- monoclinic InAlTe3 (indium aluminum telluride) in Cc, #9, carriers: electrons, per-atom: 0.02: DFT-r2SCAN superconducting critical temperature T_c with 0.02 added electrons per atom in r2SCAN 0.1 K, superconducting critical temperature T_c at an electron doping of 0.02 per atom (anisotropic theory, r2SCAN) 0.2 K, e-ph coupling parameter for 0.02 excess electrons per atom using the r²SCAN functional 0.35, logarithmic moment ω_log of the r2SCAN Eliashberg spectral function at a doping level of 0.02 e⁻/atom 8.5 meV